[r²SCAN+rVV10] a-SiO2 at a surface coverage of 4.1 OH/nm², reaction O-H* + Si2H6 → O-SiH2(SiH3)* + H2 (first ligand exchange), 1.45 nm² cell (remark: not checked against measurements; one patch of a glass that a learned potential made): reactant adsorption energy (negative if bound) = -0.52 eV, ΔE_rxn (separated reactants → separated products) = -0.97 eV, ΔE from infinitely separated reactants to infinitely separated products for the best of the sites tested = -1.03 eV, ΔE_rxn from separated reactants to products still adsorbed on the surface = -1.01 eV, energy change on desorption of the product molecule (adsorbed → gas) = 0.04 eV
[HSE06-D3(BJ)//r²SCAN+rVV10] Si(110)-H surface, reaction SiHCl3(g) + H* → SiHCl2* + HCl(g) (exchange with a surface group; the two bonds swap partners) at a surface Si atom, 1.25 nm² cell (remark: not checked against measurements): adsorption energy before reaction (negative if bound) = -0.38 eV, ΔE_rxn from the separated reactants to the separated products = 0.56 eV, reaction energy to the adsorbed product state, referenced to the separated reactants, before desorption = 0.30 eV, energy needed to release the adsorbed product into the gas phase = 0.25 eV